First-principles data

When Li₇NbAs₄ in C2/c is calculated with rSCAN, the average electron effective mass is 0.92 mₑ.
We ran AM05 on SrAg₂ZrSn₂ in R3m and found that its V/N is 25 Å³/atom.
When wurtzite BeTe in P6₃mc (biaxially strained by -1.5% in the (0001) plane) is calculated with vdW-DF-cx, the energy relative to the unstrained structure is 6.051 meV atom⁻¹ and the average in-plane normal stress (+ tensile, − compressive) is -2.847 GPa.
When CdSn₃O₄ in Cm is calculated with DFT (PBE), the D_calc is 6.061 g/cc, the ⟨dNN⟩ is 2.161 angstrom, the cell length a is 14.08 angstrom, the b lattice parameter is 3.334 angstrom, the c-axis length is 6.536 angstrom and the β angle of the conventional unit cell is 108.0 deg.
When YScSi₂O₇ in C2/c (C2 chemical order, 33% hetero-pairs) is calculated with DFT (PBEsol), the E_f is -3.3 eV/atom.
When a sheet of IrRuCl6 (-1% uniaxial strain along a shortest lattice vector) is calculated with DFT (PBEsol), the E_vac − EF is 5.8 eV.
When Ni₃Ag₂CuSn₂ in Pmm2 (biaxially strained by +1% in the (001) plane) is calculated with LAK, the DOS within ~0.2 eV of EF is 0.485 states/eV per atom.
We ran DFT (r2SCAN) on Li3Co3RuO8 in R-3m and found that its highest spin magnetic moment among all atomic sites is 1.490 μB.
We ran DFT (LDA) on AlBSb₂ in R3m (biaxially strained by +2.25% in the (0001) plane) and found that its DOS within ~0.2 eV of EF is 0.038 states/eV per atom.
When Mo₃Ag in P2/m is calculated with EAM (force field), the softest optical mode frequency at q = 0 (negative if unstable) is 117.3 cm-1.
We ran MACE-MPA-0 (machine-learned potential) on AgHZnP₂O₇ in P1̄ and found that its E_f is -1.9 eV/atom.
We ran DFT (LDA) on a sheet of In2SeS (+2.4% biaxial strain in its plane) (remark: doubtful) and found that its CBM depth below vacuum is 5.0 eV.